First-principles data

Sr2BiAlO6 (C2/m); r²SCAN; formation energy -2.48 eV/atom
Zr2Ni2InSb (P-4m2); PBE; formation energy -0.63 eV/atom
Ni7O8 (Fm-3m); HSE06; calculated lowest direct bandgap 3.01 eV; density ρ 6.29 g cm⁻³
YFeC (I4/mmm); r²SCAN; atomic volume 16.7 Å3/atom
Sr3Fe2O4Cl2 (I4/mmm); r²SCAN+U; density ρ 4.62 g cm⁻³; E_hull (compound itself excluded from the hull) 41 meV/atom
Rh6Hg2B (P-3m1); r²SCAN; G-modulus 64 GPa; modulus of elasticity in tension 174 GPa
AgUOsO6 (P2_1); r²SCAN; largest site-resolved magnetic moment 1.12 Bohr magnetons; magnetization 0.00 T; FM stabilisation energy against the most favourable competing order -92.3 meV per magnetic atom
CoI2 (Pmc2_1); r²SCAN+rVV10; density ρ 4.94 g cm⁻³; E_hull (compound itself excluded from the hull) 6 meV/atom; crystal binding energy relative to isolated atoms 2.88 eV/atom [expt.: CoI2 (P-3m1): density = 5860 kg/m³ (298 K), cohesive energy = 2.52 eV per atom (heats of formation)]
PdI2Br2 (P2/c); HSE06; calculated energy band gap 0.23 eV
PbFe2O4 (Ama2); r²SCAN+U; density ρ 5.79 g cm⁻³; E_hull (compound itself excluded from the hull) 36 meV/atom
Gd3Si2H4 (Cmmm); r²SCAN; B_0 84 GPa
K3Au4 (R-3m), compare: mixture; PBE against the same mixture; formation energy from competing phases (GGA-PBE) 19 meV/atom